crystal & system & theory & remark & result \\
\hline
amorphous 5:1:3 indium-gallium-zinc oxide & O atom (bonded to 2 In and 1 Ga; 2.43 Å from the defect) at an O vacancy holding two H (charge 0; as two H on metals; the missing O was bonded to 3 In and 1 Ga; nearest metals Ga at 1.9 Å, In at 2.3 Å, In at 2.3 Å, In at 2.4 Å and In at 3.5 Å) & LAK on r2SCAN geometries & such values missed their lab check; a learned potential made the glass & ¹⁷O C_Q 4.85 MHz \\
a-InGaZnO4 at a low density of 5.24 g/cm³ & O atom (bonded to 1 In and 3 Zn; 3.18 Å from the defect) at an O vacancy holding two H (charge +2; as one H on metal and a hydroxyl; the missing O was bonded to 2 In and 2 Zn; nearest metals Zn at 1.9 Å, Zn at 2.0 Å, In at 2.3 Å, In at 2.7 Å and Ga at 3.5 Å) & LAK on r2SCAN geometries & such values missed their lab check; a learned potential made the glass & ¹⁷O C_Q 2.43 MHz \\
amorphous 1:1:2 indium-gallium-zinc oxide & O atom (bonded to 1 In and 3 Zn; to 1 In and 2 Zn without the defect; 3.19 Å from the defect) at interstitial H (charge -1; as a hydroxyl; nearest metals Zn at 2.3 Å, Zn at 2.5 Å, Zn at 2.6 Å, In at 2.9 Å and Zn at 2.9 Å) & HSE06 on r2SCAN geometries & such values missed their lab check; a learned potential made the glass; it may ionize in a larger cell; metals trap two of the electrons, and in HSE06 such forms are almost never as stable as charge +1; includes a lasting rearrangement of the glass & ¹⁷O C_Q -3.55 MHz \\
amorphous Ga2O3 & O atom (bonded to 3 Ga; 3.32 Å from the defect) at an O vacancy holding one H (charge +1; as H on metal; the missing O was bonded to 4 Ga; nearest metals Ga at 1.8 Å, Ga at 2.1 Å, Ga at 2.2 Å, Ga at 2.3 Å and Ga at 3.4 Å) & LAK on r2SCAN geometries & such values missed their lab check; a learned potential made the glass & ¹⁷O C_Q 5.09 MHz \\
amorphous 2:1:1 indium-gallium-zinc oxide & O atom (bonded to 2 In and 1 Ga; 3.17 Å from the defect) at an O vacancy (charge +2; the missing O was bonded to 2 In and 2 Zn; nearest metals Zn at 1.8 Å, Zn at 2.1 Å, In at 2.3 Å, In at 2.7 Å and Ga at 3.3 Å) & HSE06 on r2SCAN geometries & such values missed their lab check; a learned potential made the glass; includes a lasting rearrangement of the glass & ¹⁷O C_Q 4.55 MHz \\
amorphous InGaO_x (In/Ga = 3/1) & O atom (bonded to 3 In; 1.81 Å from the defect) at interstitial H (charge -1; as a hydroxyl; nearest metals In at 2.5 Å, In at 2.5 Å, In at 2.8 Å, In at 3.0 Å and In at 3.1 Å) & DFT (r2SCAN) & such values missed their lab check; a learned potential made the glass; it may ionize in a larger cell; metals trap two of the electrons, and in HSE06 such forms are almost never as stable as charge +1; includes a lasting rearrangement of the glass & ¹⁷O C_Q 4.64 MHz; asymmetry parameter η of the electric field gradient tensor 0.37 \\
amorphous 1:3:2 indium-gallium-zinc oxide & O atom (bonded to 2 Ga and 1 Zn at 1.82 to 1.95 Å), undefected host, quenched structure no. 5 & LAK on r2SCAN geometries & such values missed their lab check; a learned potential made the glass & ¹⁷O C_Q 4.38 MHz \\
amorphous 2:2:1 indium-gallium-zinc oxide & O atom (bonded to 4 In; 3.94 Å from the defect) at interstitial H (charge -1; as a hydroxyl; nearest metals Ga at 2.6 Å, In at 2.6 Å, Ga at 2.6 Å, In at 2.7 Å and Ga at 3.1 Å) & DFT (r2SCAN) & such values missed their lab check; a learned potential made the glass; it may ionize in a larger cell; metals trap two of the electrons, and in HSE06 such forms are almost never as stable as charge +1; the sign means little, as η is near 1 & ¹⁷O C_Q -1.98 MHz; asymmetry parameter η of the electric field gradient tensor 0.99 \\